First-principles data

Within rev-vdW-DF2, the reaction Ni(EtCp)2* → Ni(EtCp)* + (EtCp)* on Ni/Si-terminated NiSi(111) precovered with 2.6 H per nm² (1.54 nm² surface supercell) (remark: DFT didn't follow the whole path) is found to have a stretched Ni-C bond length in the TS geometry (bond breaking) of 2.92 Å, an imaginary frequency of the transition state (magnitude, rigid slab) of 72 1/cm, a q_Bader(ads) at the TS of -1.51 e and a ZPE correction to the forward barrier of -0.09 eV. the decomposition of adsorbed Ni(cyclo[CCHCHCHCH])(NO) to adsorbed Ni(NO) and adsorbed cyclo[CCHCHCHCH] on the aluminum-terminated (101̄1) surface of Ni₂Al₃ was studied in rev-vdW-DF2 (remark: the surface itself rearranges; a lower path, on which other bonds change too, may exist; DFT didn't follow the whole path), where its stretched Ni-C bond length in the TS geometry (bond breaking) equals 2.83 Å, its imaginary frequency of the transition state (magnitude, rigid slab) equals 89 1/cm, its q_Bader(ads) at the TS equals -3.93 e and its ZPE correction to the forward barrier equals -0.05 eV.